DFT results

formula & space group & system & functional & EA [eV] & experiment \\
\hline
Bi1 S1 Sb1 Te2 & - & two-dimensional crystal & revPBE & 3.5 & - \\
Tl2VCS & P-6m2 & (11-20) surface, 3.5 Å film & DFT-PBEsol & 3.3 & - \\
diamond-cubic Ge & Fd-3m & (111) slab, d$_{slab}$ = 6.6 Å, hydrogen termination & DFT-PBEsol & 3.9 & - \\
berndtite (SnS$_{2}$) & P-3m1 & two-dimensional crystal, 4L & PBE+D3(BJ) & 5.2 & SnS2 (P-3m1): electron affinity 4.2 eV \\
F4 Hg1 Zn1 & - & (100) thin film, t$_{film}$ ≈ 10 Å, surface ∥ parent {110}_tet, Cl replacing the outermost F & DFT (LDA) & 6.6 & - \\
Al4 Ga1 Sb5 & R3m & (11-20) slab, film 8.7 angstroms in thickness & DFT (LDA) & 4.2 & - \\
α-quartz GeO$_{2}$ & - & (0001) slab, film 9.5 angstroms in thickness & DFT-HSE06 & 4.4 & - \\
Mo2 S6 W1 & - & neutral molybdenum on the tungsten site ($\mathrm{Mo_{W}}$) in a sheet, periodic cell with 36 atoms & rev-vdW-DF2 & 4.3 & - \\
α-Ga2O3 & R-3c & (0001) surface, 6.7 Å film & HSE06@PBE & 3.6 & Ga2O3 (β): electron affinity 4 eV (bulk) \\
Bi1 Sb1 Se3 & - & two-dimensional crystal & DFT (LDA) & 5.0 & - \\
Ge4 Se1 Te3 & - & two-dimensional crystal & LAK & 3.3 & - \\
CdTeMoO6 & P-421m & sheet, 2 layers & WC & 5.0 & - \\